First-principles data

crystal	system	functional	energy of formation [eV]
Hf₂PtSe₄Te₂	neutral Te vacancy (next to 3 Hf) in a sheet, 27-atom supercell, referenced to the pure elements	PET-MAD-S 1.6 (machine-learned potential)	1.83